Calculated properties

Compound	Space group	Case	observed	Method	Work function Φ [eV]
TiTaN(001)	P4/nmm	-	-	r2SCAN+rVV10	2.90
B20 cobalt monosilicide(201)	-	without spin polarization	CoSi (P213): work function 4.87 eV (polycrystal)	LDA	5.11
Nb5V2	I4/mmm	(110) surface	-	PBEsol	4.60
Li<sub>4</sub>LaP<sub>2</sub>(10-17)	R-3m	-	-	r2SCAN	3.20